Computed values

Task: estimate the LAK on r2SCAN geometries result for heavily Sn-doped AlN (P6₃mc) at a doping level of 6.7×10²⁰ cm⁻³ (1.39% of Al replaced) (periodic neutral impurities, r2SCAN lattice of the undoped host, spin-orbit coupling neglected) (remark: not checked against measurements).
Answer: calculated mean in-gap impurity-band position ⟨EIB⟩ − E_VBM (minority spin) 4.97 eV, calculated lower edge of the spin-down (minority) in-gap impurity band relative to EV 4.79 eV, calculated highest energy of the dopant-induced gap band in the minority spin channel with respect to the VBM 5.03 eV, band filling of the minority-spin impurity states in the gap 0.0 %, Sn-projected weight of the in-gap impurity band (minority spin) 32 % and in-gap IB weight on the NN atoms of Sn (minority spin, ↓) 48 %

Task: estimate the HISS result for Cl on O's site in amorphous In-Ga-Zn oxide (In:Ga:Zn = 3:2:1) (at an O site originally bonded to Ga at 1.88 Å, Ga at 1.89 Å, In at 2.25 Å, In at 2.29 Å) (remark: a learned potential made the glass; not checked against measurements; one site in one model; one of its charges may have a lower form; includes a lasting rearrangement of the glass).
Answer: transition level ε(+/-) measured down from the CBM -0.29 eV

Q: What does harmonic transition-state theory on rev-vdW-DF2 give for the elementary step Ni(CO)4* → Ni(CO)3* + CO* on NiAl(110) (Al/Ni termination) precovered with 4.3 C2H5 per nm² (surface cell area 0.94 nm²) (remark: this method missed its lab check on clean surfaces' barriers; the layer rearranges into a higher form than its reference, and a lower one may exist; any barrier to entering the layer is left out; may be too fast, as any rise to the separated fragments isn't counted)?
A: The base-10 logarithm of the reaction probability per incident gas molecule at 300 °C, if not blocked by the layer is 0.0.

Q: What does DFT (r2SCAN) give for an In atom (neighbours O at 2.13, 2.15, 2.17 and 2.32 Å; H at 2.22 Å; nearest metal Zn at 2.79 Å; 2.15 Å from the defect) with the most spin in its sphere at an O vacancy holding one H (charge 0; as H on metal; the missing O was bonded to 2 In and 1 Zn; nearest metals Zn at 2.0 Å, In at 2.1 Å, In at 2.6 Å, Zn at 2.8 Å and Zn at 3.0 Å) in amorphous In-Zn oxide (In:Zn = 1:5) (remark: not checked against measurements; a learned potential made the glass; it may ionize in a larger cell; this method's Ga and In couplings were 30 to 70% too small in two measured radicals; the isotropic part lacks core polarization; this form is never the stable one in HSE06)?
A: The isotropic hyperfine constant A_iso of ¹¹⁵In is 2433 MHz, the smallest-magnitude eigenvalue of the In-115 hyperfine matrix is 2363 MHz, the middle eigenvalue of the In-115 hyperfine matrix (ordered by magnitude) is 2368 MHz and the principal hyperfine parameter Aii of ¹¹⁵In (largest in magnitude) is 2569 MHz.

Task: estimate the DFT-PBEsol result for Pca2₁ Hf0.5Zr0.5O2 with 18.8% Tb on cation sites, compensated by vacancies on 4.69% of O sites (stress-free, Hf13Zr13Tb6O61 SQS supercell, one configuration) (remark: not checked against measurements; the polar phase is strongly distorted; a more distorted form of the stress-free polar phase is lower).
Answer: orientationally averaged ε∞ 5.09

Q: What does r2SCAN+rVV10 give for an adsorbed iron cluster of 5 atoms on clean GaN(10-10) (prior to any reaction with the substrate) (remark: this method missed its lab check)?
A: The ΔE(upright or heaped − flat-lying) is 0.86 eV.

Q: What does r2SCAN molecular dynamics give for the recoil ejection of O from the surface of initially bare TiN(100), then modified (N replaced by 2 O: 11.2 per nm²) (kick along the outward normal to the O atom, which has 2 O-Ti bonds to the surface and lies 0.08 Å below the highest atom, 0.71 nm² cell at 0 K, one trajectory after a recoil of 11.31 eV)?
A: The backward pull on the O atom 4.71 fs into the trajectory is 4.62 eV/Å, the backward pull on the O atom 9.97 fs into the trajectory is 5.66 eV/Å, the backward pull on the O atom 15.22 fs into the trajectory is 4.91 eV/Å, the backward pull on the O atom 22.88 fs into the trajectory is 2.28 eV/Å, the backward pull on the O atom 31.93 fs into the trajectory is 1.65 eV/Å and the backward pull on the O atom 42.42 fs into the trajectory is 1.19 eV/Å.

Task: estimate the r2SCAN with a full core hole result for an O atom (neighbours Ga at 1.89 Å (which has 4 O), Ga at 1.93 Å (4 O), In at 2.30 Å (6 O), In at 2.32 Å (5 O)) in amorphous In-Ga-O with In:Ga = 3:1 (pristine structure from quench run 6, 1 eV line broadening, absolute energy scale set by the measured peak of ZnO) (remark: not checked against measurements; a learned potential made the glass).
Answer: O K-edge absorption cross section at the 1st of 3 peaks 1.31 Mb, O K-edge XAS peak cross-section (peak 2 of 3) 1.07 Mb and O K-edge XANES peak cross-section (peak 3 of 3) 0.28 Mb

Q: What does LC-ωPBE-D3(BJ)/SMD//B3LYP-D4 give for the aqueous cleavage of the Ga-O bond of Ga(OH)2(H2O)-OIn(OH)2(H2O) (a cluster model of an oxide of In, Ga, Zn or Sn, such as IGZO or ITO) by HF2⁻ (with 3 more explicit water molecules and 1 mol dm⁻³ etchant, entering group attaches to the metal first, not the most favourable route found) (remark: this method missed its lab check; the metal has fewer neighbors than in many solids, so may react far more easily than its film; the metal may hold too few waters; ωB97M-V's barriers on metals are below measured ones; forms with a further bridge, which can be much lower, were left out)?
A: The overall free-energy barrier ΔG‡ (25 °C, largest climb from the reactants or any earlier minimum) is 36.8 kJ mol⁻¹.

Task: estimate the HSE06+rVV10 on r2SCAN+rVV10 geometries result for one Nb atom on a free-standing 1H-WS2 sheet missing one complete WS_6 trigonal prism (adatom binding site, substrate supercell of 74 atoms).
Answer: HOMO energy relative to the vacuum level on the atom's side -5.99 eV and LUMO energy relative to the vacuum level on the atom's side -5.12 eV

Q: What does optB86b-vdW on r2SCAN geometries give for vacancy-mediated migration of Au in Ti2AlC in P6_3/mmc (substituting for Al, as a complex with a vacant Al site) (remark: not checked against measurements)?
A: The vacancy–solute binding energy, positive for attraction is 0.20 eV.

Q: What does r2SCAN-D4/SMD//B3LYP-D4 give for the aqueous cleavage of the B-O bond of B(OH)2-OSi(OH)3 (a cluster model of borosilicate glass) by HF2⁻ (no further explicit waters, etchant at 1 mol/L, associative path) (remark: this method missed its lab check; with so few waters the separated reactants lie too high, so the etchant seems too reactive)?
A: The relative Gibbs energy of the pre-reactive complex (25 °C, separated reactants as zero) is -19.7 kJ mol⁻¹, the ΔG_TS1 referenced to the separate reactants (B–F bond making and H transfer, T = 25 °C) is 14.3 kJ mol⁻¹, the ΔGIM relative to the sum of the isolated reactants (adduct intermediate, T = 25 °C) is -17.8 kJ mol⁻¹, the Gibbs free energy of TS2 (B–O bond cleavage with H transfer) relative to the separated reactants at 25 °C is 37.3 kJ mol⁻¹ and the G_rel of the product complex (25 °C, reference: infinitely separated reactants) is -33.3 kJ mol⁻¹.

Experimentally, NiSi2 (Fm-3m) has a formation enthalpy of -86.5 kJ/mol, or -0.299 eV/atom (298 K).
Q: What does optB86b-vdW on r2SCAN geometries give for NiSi2 in Fm-3m?
A: The enthalpy of formation is -0.33 eV per atom.

Q: What does PBEsol on r2SCAN geometries give for vacancy-mediated migration of Pd in ZrB2 in P6/mmm (substituting for Zr, as a complex with a vacant Zr site) (remark: not checked against measurements; may not be converged with the cell's size)?
A: The vacancy–solute binding energy, positive for attraction is 0.22 eV.

Task: estimate the r2SCAN+rVV10 result for the band of the bend of OH bonded to three Y (the lower in wavenumber of 2 such; 2 modes per cell) at the reacting site before the step O-H* + MoO2Cl2 → O-MoO2Cl* + HCl on hydroxyl-bearing (111) face of Y2O3 (bixbyite structure) with 3.1 OH per nm² in bridging sites (cell area 1.9 nm²) (remark: not checked against measurements).
Answer: IR intensity per cell from the dynamic dipole normal to the surface 2.2 km/mol

Q: What does RPBE ΔSCF on r2SCAN+rVV10 geometries give for a surface Co atom (bonded to 9 Co, and to W of the adsorbate; 0.2 Å below the adsorbate-free surface's top heavy atom) beside intact adsorbed WF6 on clean Co(0001) surface (surface concentration Γ = 1.19 nm⁻²) (remark: its lab check passed, but had no case like this; partly dissociated, with a bond stretched by over 18%; about the mean of a spin-split line)?
A: The Co 2p3/2 binding energy shift relative to the substrate peak is 0.05 eV.

Task: estimate the DFT (r2SCAN) result for an O atom (neighbours Ga at 1.94 Å (which has 5 O), In at 2.14 Å (6 O), Zn at 2.14 Å (4 O), In at 2.17 Å (6 O); 4.0 Å from the defect) at an O vacancy holding one H (charge +1; as H on metal; the missing O was bonded to 2 Ga and 1 Zn; nearest metals Ga at 1.7 Å, Ga at 1.7 Å, Zn at 2.6 Å, Ga at 3.5 Å and Zn at 3.5 Å) in amorphous In-Ga-Zn-O (In:Ga:Zn = 2:3:1) (remark: not checked against measurements; a learned potential made the glass; includes a lasting rearrangement of the glass; without the cell's charged background, about 0.2 eV higher per unit of positive charge; with the core hole its sign may differ).
Answer: initial-state O 1s core-level shift (CLS) from the mean O binding energy in the defect-free film 0.10 eV and O 1s binding energy shift in the initial-state approximation, relative to the same atom without the defect 0.56 eV

Task: estimate the r2SCAN+rVV10 result for the reaction SiH2Cl2 → SiH2Cl* + Cl* (dissociative adsorption) on bare wurtzite ZnO(10-10) (1.34 nm² supercell) (remark: the path is probably at a poor site; charges from the smooth valence density).
Answer: combined Bader charge of the gas-phase-derived atoms in the adsorbed product state 0.23 e

Q: What does collision-limit rate theory on PW6B95-D3(BJ)//ωB97X-D3(BJ) give for the reaction of RhCl2I with HI to form RhClI2 and HCl in the gas phase (remark: the same calculation in ωB97M-V missed its lab check on rates; no saddle was found, and the real rate may be far lower; a ground state's spin is unsure; needs a change of spin, so may be far slower)?
A: The log₁₀ k∞ at 100 °C (upper limit, singlet PES, k∞ in cm³ molec⁻¹ s⁻¹) is -9.6, the log₁₀ k∞ at 200 °C (upper limit, singlet PES, k∞ in cm³ molec⁻¹ s⁻¹) is -9.6, the log₁₀ k∞ at 300 °C (upper limit, singlet PES, k∞ in cm³ molec⁻¹ s⁻¹) is -9.5 and the log₁₀ k∞ at 400 °C (upper limit, singlet PES, k∞ in cm³ molec⁻¹ s⁻¹) is -9.5.

Task: estimate the DD-PBE0 on HSE06 geometries result for the (v_N–Ga_Al) defect complex in AlN (charge -2, spin 1/2, about Cs symmetry, nucleus: Al with 3 N at 1.99 to 2.01 Å, with the most spin) (remark: the isotropic part lacks core polarization).
Answer: ²⁷Al isotropic hyperfine coupling constant 67.3 MHz and ²⁷Al anisotropic hyperfine constant b (A∥ = a + 2b) 12.6 MHz

Task: estimate the TASK result for interstitial Fe near the Si4O5N2/Si(001) interface (0.2 Å into the Si from interface 2, bonded to 1 N + 4 Si at charge +2, bonded to 1 N + 5 Si at charge -1) (remark: one site in one model; shallow levels aren't counted).
Answer: q(EF = E_VBM), Si 1 e and most stable charge state for a Fermi level at the Si conduction-band edge 0.00 e

Q: What does TASK on r2SCAN geometries give for the F-43m InSb host with beryllium incorporated at 1.56% of the indium lattice positions (2.3×10²⁰ cm⁻³) (ordered neutral dopants, r2SCAN+rVV10 lattice parameters of the pristine host, spin-orbit coupling neglected) (remark: not checked against measurements)?
A: The free-hole density normalized to the dopant density (p/N_dop) is 1.

Q: What does transition-state theory on r2SCAN+rVV10 with PBEsol's prefactor give for Fe adatom at a close-packed V(110) step (remark: this method missed its lab check on barriers; the adatom is metastable, as it's lower once it enters or rearranges the surface; functionals disagree on its spin; the prefactor is assumed, and may be tenfold off)?
A: The single-path rate of adatom descent at the step via atomic exchange at 25 °C is 1.1e+07 s⁻¹, the single-path rate of adatom descent at the step via atomic exchange at 100 °C is 1.4e+08 s⁻¹, the single-path rate of adatom descent at the step via atomic exchange at 250 °C is 2.5e+09 s⁻¹ and the single-path rate of adatom descent at the step via atomic exchange at 400 °C is 1.3e+10 s⁻¹.

Q: What does RPBE ΔSCF on r2SCAN+rVV10 geometries give for a Cl atom (in Cl3W; bonded to W, and to W of the surface; one of 2 alike) of the adsorbed product of the step WCl4* → WCl3* + Cl* (earlier: WCl5 dissociates at its bond to Cl) on bare W(110) (coverage 0.88 per nm²) (remark: not checked against measurements; the product may have lower forms)?
A: The Cl 2p3/2 binding energy shift relative to Cl bonded to H in gas-phase HCl (work function of the adsorbate-free surface added) is -4.02 eV.

Q: What does DFT-PBEsol give for the band of the S-H stretch of weakly hydrogen-bonded SH2 bonded to Zn (the highest in wavenumber of 3 such; one mode per cell) at the reacting site before the step S-H* + SiMe3(NMe2) → S-SiMe3* + HNMe2 on zinc-blende ZnS(110), with one H2S for each top Zn, a third of them split into SH and H (1.2 nm² cell) (remark: not checked against measurements)?
A: The IR intensity per cell from the dynamic dipole normal to the surface is 12 km/mol.

Q: What does r2SCAN+rVV10 give for a Mo atom (bonded to 6 F, and to As of the surface) of intact adsorbed MoF6 on bare (110) face of GaAs (surface concentration Γ = 0.74 nm⁻²)?
A: The shortest Mo–F bond length is 1.84 Å, the longest Mo–F bond is 1.98 Å, the bond length between adsorbate Mo and surface As is 2.86 Å and the Δz above the uppermost heavy atom of the adsorbate-free surface is 2.0 Å.

Task: estimate the LAK on r2SCAN geometries result for a Ga atom (neighbours O at 1.83, 1.83 and 1.85 Å; H at 1.62 Å; nearest metal Ga at 2.97 Å; 1.62 Å from the defect) at an O vacancy holding two H (charge 0; as two H on metals; the missing O was bonded to 1 In and 3 Zn; nearest metals Zn at 1.8 Å, In at 1.9 Å, Zn at 2.0 Å, Zn at 3.2 Å and Zn at 3.2 Å) in a-InGaZnO4 at a low density of 4.75 g/cm³ (remark: such values missed their lab check; a learned potential made the glass; includes a lasting rearrangement of the glass; the sign means little, as η is near 1).
Answer: gallium-71 quadrupolar coupling C_Q -5.2 MHz and EFG asymmetry parameter η 0.94

Task: estimate the hybrid DFT (HSE06) result for Cl_i in yttrium aluminum garnet (Y3Al5O12) (remark: the guest may have taken a host atom's site).
Answer: shortest Cl–Al bond length, q = +1 2.27 Å and shortest Cl–Al bond length, q = 0 2.29 Å

Q: What does ωB97M-V//ωB97X-D3(BJ) give for the gas-phase dissociative electron attachment e⁻ + VCl3(OSiMe3) → VCl3 + OSiMe3⁻ (remark: not checked against measurements)?
A: The minimum energy thermochemically required for the reaction at 0 K is 0.96 eV.

Task: estimate the hybrid DFT (HSE06) result for the (Y_Hf–W_Hf) defect complex in ordered Hf0.5Zr0.5O2 in Pc (polar orthorhombic phase, Hf and Zr in alternate (001) planes, charge -1, spin 1, about C1 symmetry, nucleus: Zr with 7 O at 2.05 to 2.24 Å, 3.43 Å from the atom with the most spin) (remark: not checked against measurements).
Answer: ⁹¹Zr quadrupole coupling constant CQ -18.3 MHz and EFG asymmetry parameter η 0.88

Task: estimate the HSE06-D3(BJ)//r2SCAN+rVV10 result for the reaction Sn(C2H5)* + F* + Zn(C2H5)2(g) → Sn(C2H5)2* + ZnF(C2H5)(g) at a top Sn atom (originally bonded to 5 O and 1 F) on SnO2(110) (rutile, fluorinated, F coverage 9.3 nm⁻²) (1.29 nm² surface cell) (remark: not checked against measurements; a state may be metastable; sensitive to the slab's thickness).
Answer: energy change on ligand uptake 2.02 eV

Task: estimate the ωB97M-V/C-PCM//B3LYP-D4 result for water-induced In–P bond scission in aqueous In(OH)2(H2O)-PH2 (a molecular model of InP) (hydrolysis in pure H₂O, 6 explicit waters in addition to the reactants) (remark: this method missed its lab check; includes the metal's uptake of water; the metal may hold too few waters).
Answer: relative Gibbs energy of the pre-reactive complex (25 °C, separated reactants as zero) -35.9 kJ mol⁻¹, ΔG‡ of the first step (H transfer) measured from the separated reactants at 25 °C 74.6 kJ mol⁻¹, Gibbs free energy of the intermediate (bond intact, no new ligand other than water on the metal) relative to the separated reactants at 25 °C 6.9 kJ mol⁻¹ and G_rel of the product complex (25 °C, reference: infinitely separated reactants) -4.1 kJ mol⁻¹